formula, symmetry, method, result
LaS6Sc3, P21/m, r2SCAN, electron effective mass me* along the b direction 0.49 m_e; me* (4° from [101]) 0.98 m_e; me* (3° from [10−1]) 1.6 m_e
C16H17IN2O3, P-1, r2SCAN+rVV10, me* (4° from [01−1]) 2.5 m_e; me* (6° from [111]) 12 m_e; effective mass of electrons at an angle of 24° to the normal of the (100) plane 16 m_e
SrGeP2, C2/c, r2SCAN, electron m* at 9° relative to the a axis 0.34 m_e; electron effective mass me* along the b direction 0.38 m_e; conduction-band effective mass at 9° from the normal to the (001) plane 4.2 m_e
Br5Rb2Sb, I4mm, r2SCAN+rVV10, mn* parallel to the (001) plane 0.90 m_e; electron mass parallel to the c-axis 0.84 m_e
K2RuBr2Cl4, Fmmm, r2SCAN+rVV10, me* along a 3.0 m_e; electron mass parallel to the c-axis 3.4 m_e
C16H8Br2O4, C2/c, r2SCAN+rVV10, conduction-band effective mass at 3° from the c axis 1.9 m_e; electron effective mass me* along the b direction 5.0 m_e; effective mass of electrons at an angle of 3° to the normal of the (100) plane 13 m_e
rubidium hypophosphite, Pnma, r2SCAN, me* along a 0.60 m_e; electron effective mass me* along the b direction 1.8 m_e; electron mass parallel to the c-axis 3.0 m_e
Ac2MgSnO6, P21/c, r2SCAN, electron effective mass me* along the b direction 0.37 m_e; conduction-band effective mass at 8° from the normal to the (001) plane 0.42 m_e; electron m* at 8° relative to the a axis 0.44 m_e
C12H12N2O2, C2/c, r2SCAN+rVV10, effective mass of electrons along the ab-plane normal 5.9 m_e; me* along a 20 m_e; electron effective mass me* along the b direction 31 m_e
Ra2NpCmO6, C2/m, r2SCAN, electron mass parallel to the c-axis 3.8 m_e; electron effective mass me* along the b direction 4.1 m_e
Ag2BaMnO8V2, P-3, r2SCAN+U, mn* parallel to the (001) plane 4.2 m_e; electron mass parallel to the c-axis 3.8 m_e
Ca7N6Zr, Ibam, r2SCAN, electron mass parallel to the c-axis 0.43 m_e; me* along a 0.44 m_e; electron effective mass me* along the b direction 0.50 m_e
Ag3F6Rh, C2/m, r2SCAN, conduction-band effective mass at 9° from the c axis 0.52 m_e; electron effective mass me* along the b direction 0.64 m_e; effective mass of electrons at an angle of 9° to the normal of the (100) plane 0.68 m_e
C18H20N4O4, P1, r2SCAN+rVV10, electron m* at 2° relative to the a axis 3.5 m_e; conduction-band effective mass at 9° from the normal to the (001) plane 30 m_e
LiMnNaSe2, P3m1, r2SCAN, mn* parallel to the (001) plane 2.2 m_e; electron mass parallel to the c-axis 12 m_e
H14N4O6RuS2, P21/c, r2SCAN+rVV10, electron effective mass me* along the b direction 0.52 m_e; electron m* at 8° relative to the a axis 0.61 m_e; conduction-band effective mass at 8° from the normal to the (001) plane 0.73 m_e
Fr2I4Yb, I4/mmm, r2SCAN+rVV10, mn* parallel to the (001) plane 0.32 m_e; electron mass parallel to the c-axis 0.37 m_e
beryllium diphosphide, C2/c, r2SCAN, conduction-band effective mass at 3° from the normal to the (001) plane 0.39 m_e; electron effective mass me* along the b direction 0.49 m_e; electron m* at 3° relative to the a axis 0.56 m_e
Cs2CoVS4, Fddd, r2SCAN+rVV10, me* along a 8.2 m_e; electron mass parallel to the c-axis 45 m_e
BaSnSeS, P63mc, r2SCAN+rVV10, mn* parallel to the (001) plane 1.2 m_e; electron mass parallel to the c-axis 5.5 m_e
BaF4ORu, Pbcm, r2SCAN, electron mass parallel to the c-axis 27 m_e; me* along a 40 m_e
Br4CuKLi, P-1, r2SCAN+rVV10, me* (4° from [111]) 4.8 m_e; me* (5° from [10−1]) 34 m_e; me* (16° from [1−10]) 48 m_e
BBa3O7P, P63mc, r2SCAN, mn* parallel to the (001) plane 0.66 m_e; electron mass parallel to the c-axis 0.82 m_e
BaYZn3GaO7, P63mc, r2SCAN, mn* parallel to the (001) plane 0.34 m_e; electron mass parallel to the c-axis 0.35 m_e